Simulation summary

crystal  symmetry  method  result
ordered KCuS0.5Se0.5  Amm2  r²SCAN  mean electron mass 0.38 m_e
ordered HfZrGe0.5Si0.5  C2  r²SCAN  density of states within about 0.4 eV of the Fermi level 0.468 states/eV per atom; highest zone-centre vibration of the computed cell 330.0 cm⁻¹; energy of mixing from Hf4GeSi and Zr4GeSi in the I422 structure 3.761 meV/atom